r2SCAN run on Cu at the coincidence interface of Ru(0001) with β-Si3N4(0001), substituting for Ru 0.9 Å from the interface plane, one solute atom per 1.58 nm², matched at 25:3 surface cells, rotated by 30°, Si3N4 strained by 2.6% and 2.6% (remark: not checked against measurements; an idealized interface, with no sites tried inside the Si3N4) finished: segregation energy from a substitutional site in bulk Ru (negative if bound) = -0.54 eV
r2SCAN run on W-doped (112̄4)[11̄00] symmetric tilt GB in hcp Ru, substitutional at a Ru site 2.6 Å from the GB plane, one solute per 0.65 nm² (remark: this method missed its lab check) finished: segregation energy from a substitutional site in bulk Ru (negative if bound) = -0.01 eV